First-principles data

With MS-B86bl, we obtain for a neutral Nb monovacancy in a sheet of PtNb$_{2}$S$_{6}$ (27-atom supercell, elemental reference states) (remark: doubtful: it includes the strain energy of another functional's geometry) a formation energy E$_{f}$ of 6.26 eV.

Calculations on a neutral In-on-Sb antisite (site 1 of 2) in InSb4Te7 (space group P-3m1) (36-atom cell, from the pure elements) with MS0 (remark: doubtful: it includes the strain energy of another functional's geometry) yield a formation energy E$_{f}$ of -0.50 eV.

With r2SCAN+rVV10, we obtain for neutral Ca on the Co site in CaCoC$_{2}$O$_{6}$ (space group R-3) (40-atom supercell, elemental reference states) a formation energy E$_{f}$ of -4.74 eV.

With hybrid DFT (HSE06), we obtain for a neutral Sc monovacancy (site 1 of 3) in YSc$_{6}$N$_{7}$ (space group Immm) (28-atom supercell, elemental reference states) (remark: doubtful: it includes the strain energy of another functional's geometry) a formation energy E$_{f}$ of 11.68 eV.

Calculations on a neutral Ta vacancy in Ti6TaSiC4 (space group P-6m2) (48-atom cell, from the pure elements) with MS-PBEl (remark: doubtful: it includes the strain energy of another functional's geometry) yield a formation energy E$_{f}$ of 2.49 eV.

With r2SCAN+D3(BJ), we obtain for a neutral Si monovacancy in ZrSiC$_{2}$ (space group P3m1) (36-atom supercell, elemental reference states) a formation energy E$_{f}$ of 6.62 eV.

With DFT (r2SCAN), we obtain for a neutral In monovacancy (next to 4 P) in In$_{2}$NP (space group Pmm2) (24-atom supercell, elemental reference states) a formation energy E$_{f}$ of 2.47 eV.

Calculations on a neutral Zn monovacancy (site 1 of 5) in HgZn$_{5}$S$_{6}$ (space group P3m1) (36-atom supercell, elemental reference states) with MS1 (remark: doubtful: it includes the strain energy of another functional's geometry) yield a formation energy E$_{f}$ of 4.16 eV.

Calculations on a neutral Ga vacancy (8-fold site) in FeCo4Ga3 (space group R-3m) (32-atom cell, from the pure elements) with DFT (PBEsol) yield a formation energy E$_{f}$ of 2.37 eV.

With r2SCAN+D3(BJ), we obtain for a neutral O self-interstitial in Cd$_{3}$Sn$_{3}$WO$_{12}$ (space group R3) (38-atom supercell, elemental reference states) a formation energy E$_{f}$ of 1.00 eV.

With r2SCAN+SOC, we obtain for a neutral Ca interstitial in Ca6InO8 (space group Fm-3m) (30-atom cell, from the pure elements) (remark: doubtful: it includes the strain energy of another functional's geometry) a formation energy E$_{f}$ of -8.73 eV.

Calculations on a neutral In self-interstitial in PdIn$_{6}$ (space group P4/mmm) (Pd-rich case, periodic cell with 28 atoms) with SevenNet-0 (machine-learned potential) yield a formation energy E$_{f}$ of 0.66 eV.

Calculations on the neutral Te vacancy (site 1 of 2) in Y4SiPTe2 (space group P2/m) (32-atom cell, from the pure elements) with DFT (r2SCAN) yield a formation energy E$_{f}$ of 4.19 eV.

With DFT (PBEsol), we obtain for a neutral Ga monovacancy in BaGa$_{2}$O$_{4}$ (space group Ama2) (42-atom supercell, elemental reference states) a formation energy E$_{f}$ of 7.85 eV.

Calculations on a neutral Br monovacancy (6-fold site) in K$_{4}$GaBr$_{5}$ (space group I4) (30-atom supercell, elemental reference states) with DFT (PBEsol) yield a formation energy E$_{f}$ of 3.84 eV.

With hybrid DFT (HSE06), we obtain for neutral Ge on the Si site (site 7 of 7) in GeSi$_{13}$ (space group P1) (Ge-rich case, periodic cell with 42 atoms) (remark: doubtful: it includes the strain energy of another functional's geometry) a formation energy E$_{f}$ of 0.03 eV.

Calculations on a neutral interstitial H atom in Nb$_{2}$IrSi$_{2}$ (space group C2/m) (30-atom supercell, elemental reference states) with SevenNet-0 (machine-learned potential) yield a formation energy E$_{f}$ of -0.17 eV.

Calculations on a neutral Y monovacancy in LaYRu$_{4}$ (space group F-43m) (24-atom supercell, elemental reference states) with r2SCAN+SOC yield a formation energy E$_{f}$ of 2.73 eV.

With GAM, we obtain for a neutral Ba vacancy (next to 6 As and 8 Pd) in Ba2Pd3As3 (space group Immm) (32-atom cell, from the pure elements) (remark: doubtful: it includes the strain energy of another functional's geometry) a formation energy E$_{f}$ of 2.42 eV.

Calculations on a neutral Zn monovacancy (next to 2 Ag and 10 Zn) in AgZn$_{5}$ (space group P-62m) (Zn-rich case, periodic cell with 36 atoms) with DFT (r2SCAN) (remark: doubtful) yield a formation energy E$_{f}$ of 0.27 eV.

Calculations on a neutral I self-interstitial in HfI$_{3}$ (space group P-31m) (I-rich case, periodic cell with 24 atoms) with PET-OMAD-S+D3(BJ) (machine-learned potential) yield a formation energy E$_{f}$ of 1.21 eV.

With PET-OMat-S (machine-learned potential), we obtain for neutral Co on the Ni site in TaCo$_{2}$Ni (space group P4/mmm) (32-atom supercell, elemental reference states) a formation energy E$_{f}$ of 0.17 eV.

Calculations on a neutral N monovacancy (site 3 of 3) in Ti$_{8}$N$_{4}$O (space group P-4m2) (26-atom supercell, elemental reference states) with TM (remark: doubtful: it includes the strain energy of another functional's geometry) yield a formation energy E$_{f}$ of 3.91 eV.

With r2SCAN+SOC, we obtain for neutral Pd on the La site (15-fold site) in La$_{3}$Pd (space group Cmcm) (Pd-rich case, periodic cell with 24 atoms) a formation energy E$_{f}$ of -0.02 eV.

With DFT (LDA), we obtain for a neutral O monovacancy in Ba$_{6}$In$_{2}$O (space group P2$_{1}$/c) (36-atom supercell, elemental reference states) (remark: doubtful: it includes the strain energy of another functional's geometry) a formation energy E$_{f}$ of 5.88 eV.

With r2SCAN+SOC, we obtain for neutral vanadium on the Hf site (site 2 of 3) in Hf$_{3}$VC$_{2}$As$_{2}$ (space group P3m1) (32-atom supercell, elemental reference states) (remark: doubtful: it includes the strain energy of another functional's geometry) a formation energy E$_{f}$ of 1.35 eV.

Calculations on a neutral P monovacancy in ScCu$_{4}$P$_{2}$ (space group P4$_{2}$/mnm) (28-atom supercell, elemental reference states) with hybrid DFT (HSE06) (remark: doubtful: it includes the strain energy of another functional's geometry) yield a formation energy E$_{f}$ of 2.28 eV.

With DFT (r2SCAN), we obtain for a neutral Nb monovacancy (site 2 of 2) in TaNb$_{2}$VN$_{4}$ (space group P3m1) (32-atom supercell, elemental reference states) a formation energy E$_{f}$ of 3.92 eV.

Calculations on neutral Mg on the In site in Mg$_{2}$Ni$_{3}$In (space group P6$_{3}$/mmc) (36-atom supercell, elemental reference states) with hybrid DFT (HSE06) (remark: doubtful: it includes the strain energy of another functional's geometry) yield a formation energy E$_{f}$ of 0.27 eV.

Calculations on a neutral Zn-on-Sn antisite in ScZnSn (space group Pnma) (24-atom cell, from the pure elements) with r2SCAN+SOC (remark: doubtful: it includes the strain energy of another functional's geometry) yield a formation energy E$_{f}$ of 0.14 eV.

Calculations on a neutral H interstitial in NiRhF6 (space group P312) (24-atom cell, from the pure elements) with DFT (PBEsol) yield a formation energy E$_{f}$ of -1.11 eV.

Calculations on a neutral Au monovacancy in PtPd$_{9}$Au$_{2}$ (space group P4/mmm) (24-atom supercell, elemental reference states) with DFT (LDA) (remark: doubtful: it includes the strain energy of another functional's geometry) yield a formation energy E$_{f}$ of 2.22 eV.